DFT results

1. TeMoO6, sheet, on the lattice of WMoO6: PBE (remark: doubtful) D(E) averaged from about 0.2 eV below to about 0.2 eV above EF 0.215 states/eV per atom
2. hexagonal B2NP in P-6m2: PET-OMat-S+D3(BJ) (machine-learned potential) (remark: without LO-TO splitting) highest optical phonon frequency at Γ 1334 cm-1
3. cubic AgSn3 in Pm-3m: PET-MAD-S 1.6 (machine-learned potential) ΔHf 0.22 eV per atom
4. orthorhombic V2WCN2 in Amm2, +3% biaxial strain in the (001) plane: PET-OMat-S (machine-learned potential) V/N 9.8 Å3/atom
5. orthorhombic La2InAl2Sb in Imm2, -3% biaxial strain in the (001) plane: PBEsol lattice parameter along the a axis 4.326 angstrom, lattice parameter b 4.361 angstrom, unit cell dimension c 16.04 angstrom, D_calc 6.236 g/cm3, mean distance to the closest neighbouring atom 2.815 angstrom, shortest Al nearest-neighbour distance 2.537 angstrom
6. hexagonal MoSSe in P-6m2, -0.75% biaxial strain in the (0001) plane: GFN1-xTB (tight binding) (remark: doubtful: it relaxed to a cell whose proportions differ from the given one's by over 8%) V/N 18.7 Å3/atom
7. hexagonal diyttrium dioxide sulfide, -1% biaxial strain in the (11-20) plane: LDA directionally averaged hole effective mass (harmonic mean) 0.972 mₑ
8. tetragonal MnPd4 in I4/mmm: PET-OMat-S (machine-learned potential) V/N 15.1 Å3/atom
9. rhombohedral Ni3Pd3In2 in R3m, at 3 GPa: PET-OMAD-S (machine-learned potential) V/N 14.0 Å3/atom
10. monoclinic WTi3O8 in P2/m: PBEsol (remark: doubtful) D(E) averaged from about 0.4 eV below to about 0.4 eV above EF 0.399 states/eV per atom
11. AuCdSb in F-43m: PBEsol D(E) averaged from about 0.2 eV below to about 0.2 eV above EF 0.284 states/eV per atom, mean Fermi speed 9.174 10⁵ m/s
12. MgZnSn4O10 in Amm2, +1% biaxial strain in the (001) plane: r2SCAN distance from Zn to its farthest first-shell neighbor 2.357 angstrom, perpendicular strain ε⊥ along the (001) normal -0.763 %
13. Hf2Zr2Se4Te3S, 2D slab, +2% uniaxial strain along a shortest lattice vector: PBE EA 4.97 eV
14. hexagonal ZrMoS4 in P-6m2: GFN1-xTB (tight binding) (remark: doubtful: it relaxed to a cell whose proportions differ from the given one's by over 8%) bulk modulus B 53 GPa
15. TaTi2C2Si in P3m1: LDA (remark: doubtful: it includes the strain energy of another functional's geometry) ΔHf -0.89 eV per atom
16. orthorhombic GeBi2S2Te2 in Imm2, on the lattice of GeIn2S2Te2: r2SCAN mean distance to the closest neighbouring atom 2.637 angstrom, average distance from the Bi site to its 6 nearest neighbors 2.898 angstrom